monoclinic (P21/c) HfO2 with Y on 6.25% of the cation sites and Ta on 6.25% of the cation sites (clamped to the polar phase's (001) plane at +2% biaxial strain, in its own lowest orientation, one quasi-random Hf28Y2Ta2O64 cell) was studied in r²SCAN+rVV10 (remark: not checked against measurements), where its energy relative to the polar Pca21 film equals -68.8 meV per formula unit.

calcium-doped HfO2 in the polar Pca2_1 phase, Ca on 6.25% of cation sites with compensating V_O on 3.12% of O sites (+2% biaxial strain relative to the polar phase's (001) plane, lowest-energy orientation for this phase, one Hf30Ca2O62 SQS cell) was studied in GGA-PBEsol (remark: not checked against measurements), where its energy relative to the polar Pca21 film equals -17.6 meV per formula unit.

Sc-substituted Pbca ZrO2 (antipolar orthorhombic), Sc/(all cations) = 12.5%, compensating O vacancy site fraction = 3.12% (0% biaxial strain relative to the polar phase's (001) plane, lowest-energy orientation for this phase, one Zr28Sc4O62 SQS cell) was studied in LDA (remark: not checked against measurements), where its energy relative to the polar Pca21 film equals -0.4 meV per formula unit.

Within HSE06 on r²SCAN+rVV10 geometries, lanthanum-doped HfO2 in the polar Pca2_1 phase, La on 6.25% of cation sites with compensating V_O on 1.56% of O sites (-1% biaxial strain relative to the polar phase's (111) plane, lowest-energy orientation for this phase, one Hf30La2O63 SQS cell) (remark: not checked against measurements) is found to have an energy relative to the polar Pca21 film of 0.0 meV per formula unit.